Simulation summary

MgHg3Zn2S6 (P3m1, No. 156), uniaxial strain ∥ [0001]: -0.75%
functional: PBE
energy relative to the unstrained cell: 0.389 meV/atom
uniaxial stress, positive in tension: -0.572 GPa

TaW3Si3Ge (Pmm2, No. 25)
functional: PBEsol
density: 12.32 g/cm³
mean distance to the nearest neighbour: 2.607 Å
lattice constant a: 2.744 Å
lattice constant b: 4.829 Å
lattice constant c: 9.042 Å
mean distance from the W site to its 12 nearest neighbours: 2.770 Å

Ag2Li3F5 (I4/mmm, No. 139), at 1.5 gigapascals
functional: LDA
remark: doubtful
density of states within about 0.2 eV of the Fermi level: 0.212 states/eV per atom

TiSiO4 (C2, No. 5)
functional: r²SCAN+rVV10
remark: doubtful
hole mass (harmonic mean over directions): 3.359 m_e

Al2SnO5 (Cmcm, No. 63), +0.8% (001) biaxial strain
functional: MACE-MPA-0 (machine-learned potential)
volume: 11 Å³ per atom

YAH (YAlO3), uniaxial strain ∥ [1-100]: -1.6%
functional: r²SCAN
hole mass (harmonic mean over directions): 1.239 m_e
energy relative to the unstrained cell: 1.804 meV/atom
uniaxial stress, positive in tension: -2.900 GPa

K4InTaCl12 (R-3m)
functional: PBEsol
remark: doubtful
electron effective mass: 1.81 electron masses

Ba2TiSnO6 (P4/mmm, No. 123), +0.5% (001) biaxial strain
functional: LDA
electron effective mass: 0.27 electron masses

rock-salt ScBi
functional: SevenNet-0 (machine-learned potential)
longitudinal speed of sound in a polycrystal: 3.123 km/s
transverse speed of sound in a polycrystal: 1.456 km/s
elastic Debye temperature: 161.5 K

HfSe (P-6m2, No. 187)
functional: SevenNet-0 (machine-learned potential)
volume: 20 Å³ per atom

MgCdHF3 (Cmcm, No. 63), +1% (001) biaxial strain
functional: GLLB-SC
electron effective mass: 1.23 electron masses

D03 Fe3Ga (Fm-3m, No. 225)
functional: r²SCAN
magnetic moment: 1.8 μB per atom